compound & symmetry & system & functional & remark & result \\
\hline
tetragonal AgBaCuO₅Y & P4mm, no. 99 & (001) biaxial strain, ε = +0.5% & DFT-PBE & - & spin polarisation near the Fermi level -6.89 %; largest spin moment on one atom 0.168 μB; energy relative to the unstrained cell 0.443 meV/atom; mean in-plane stress, positive in tension 1.296 GPa \\
TaNbCo4 & P-6m2 & -2.4% biaxial strain in the (0001) plane & DFT-PBEsol & - & spin polarisation near the Fermi level -0.94 % \\
tetragonal O₆PbRu₂Sn & P4/mmm, no. 123 & - & DFT-PBE & - & spin polarisation near the Fermi level -9.78 % \\
tetragonal Ca₂O₆RuTi & P4/mmm, no. 123 & - & r2SCAN+rVV10 & doubtful & spin polarisation near the Fermi level -86.17 %; largest spin moment on one atom 1.447 μB \\